When Pb2ZrTiO6 in Pmm2 is calculated with LDA (remark: doubtful: the cell's symmetry or starting geometry may have kept it from a lower structure), the orientationally averaged effective hole mass (harmonic average) is 0.495 m_0. When ScAlGa2O6 in No. 146 is calculated with AM05, the orientationally averaged effective hole mass (harmonic average) is 2.101 m_0. We ran r²SCAN on KSbO2 in No. 166 (remark: doubtful: the gap is so narrow that the bands may be inverted) and found that its orientationally averaged effective hole mass (harmonic average) is 1.901 m_0. When orthorhombic MgSiN2 in Pna21 is calculated with mBJ, the orientationally averaged effective hole mass (harmonic average) is 1.671 m_0. We ran GLLB-SC on CdZnS2 in P-4m2 (+1% uniaxial strain along [110]) and found that its orientationally averaged effective hole mass (harmonic average) is 0.398 m_0. When ordered HfS1.5Se0.5 in No. 156 is calculated with r2SCAN+rVV10, the orientationally averaged effective hole mass (harmonic average) is 0.324 m_0, the modulus of rigidity (Hill average) is 26.52 GPa, the VRH Young's modulus is 64.43 GPa, the elastic stiffness constant C11 is 145.5 GPa and the elastic stiffness constant C12 is 27.76 GPa. We ran mBJ on PbTi2SnO6 in No. 123 and found that its orientationally averaged effective hole mass (harmonic average) is 0.521 m_0. We ran PBE on Sr2OS in No. 166 and found that its orientationally averaged effective hole mass (harmonic average) is 0.637 m_0. We ran MS2 on BaSrOSe in No. 123 (remark: doubtful) and found that its orientationally averaged effective hole mass (harmonic average) is 1.053 m_0. We ran PBEsol on AgHF2 in No. 166 (remark: doubtful) and found that its orientationally averaged effective hole mass (harmonic average) is 5.069 m_0. We ran PBEsol on InGa3Al2N6 in Pm (remark: doubtful) and found that its orientationally averaged effective hole mass (harmonic average) is 0.507 m_0. When ordered Zr0.5Ti0.5O2 in No. 59 is calculated with PBE (remark: doubtful), the orientationally averaged effective hole mass (harmonic average) is 1.206 m_0. We ran BLYP on Y3In2GaN6 in P4mm (remark: doubtful) and found that its orientationally averaged effective hole mass (harmonic average) is 0.947 m_0. We ran PBE on GeSiN2O in No. 8 (ε_[100] = -1%, uniaxial) (remark: doubtful) and found that its orientationally averaged effective hole mass (harmonic average) is 2.977 m_0. We ran PBE on rock-salt AgCl in Fm-3m (at 1 GPa) and found that its orientationally averaged effective hole mass (harmonic average) is 0.679 m_0. We ran GLLB-SC on CaZn3O4 in No. 121 (ε_[100] = +1%, uniaxial) and found that its orientationally averaged effective hole mass (harmonic average) is 1.385 m_0. We ran PBEsol on rhombohedral double perovskite Ba2BiTaO6 (+1.6% biaxial (0001) strain at constant perpendicular cell length) (remark: doubtful) and found that its orientationally averaged effective hole mass (harmonic average) is 0.439 m_0 and its elastic strain energy is 7.740 meV/atom. We ran PBE on Si6GeC5 in P31m (-1.5% uniaxial strain along [11-20]) and found that its orientationally averaged effective hole mass (harmonic average) is 0.541 m_0, its elastic strain energy is 3.367 meV/atom and its uniaxial stress σ (positive in tension) is -5.784 GPa. When ordered SnS1.75Se0.25 in No. 160 is calculated with revTPSS (remark: doubtful), the orientationally averaged effective hole mass (harmonic average) is 0.992 m_0. When ordered GeS0.5Se0.5 in No. 11 is calculated with PW91, the orientationally averaged effective hole mass (harmonic average) is 0.476 m_0. When ordered Sc0.5In0.5N in No. 123 is calculated with PBE (remark: doubtful), the orientationally averaged effective hole mass (harmonic average) is 0.538 m_0. When Ti2SiGeO8 in Imm2 is calculated with r²SCAN, the orientationally averaged effective hole mass (harmonic average) is 1.591 m_0. We ran PBE on ordered Sn0.2Si0.8C in No. 160 and found that its orientationally averaged effective hole mass (harmonic average) is 0.612 m_0, its modulus of rigidity (Hill average) is 155.7 GPa, its VRH Young's modulus is 364.8 GPa, its elastic stiffness constant C11 is 412.9 GPa and its elastic stiffness constant C12 is 88.26 GPa. We ran PBE on La5ScO9 in No. 156 (remark: doubtful) and found that its orientationally averaged effective hole mass (harmonic average) is 5.822 m_0.